a-SiO₂, 1.4 free OH per square nanometre, ligand transfer O* + CF4 → O-CF3* + F*, which hands F to a top Si atom (originally bonded to 4 O), cell area 1.45 nm² | r2SCAN+rVV10 (remark: one patch of a glass that a learned potential made; the site is in a strained three-membered ring; the surface is metastable, as it has a lower form) | Bader charge of the reacting Si atom at the transition state 3.36 e | Bader charge of the reacting O atom at the transition state -1.30 e | Bader charge of the reacting C atom at the transition state 2.53 e | Bader charge of the reacting F atom at the transition state -0.75 e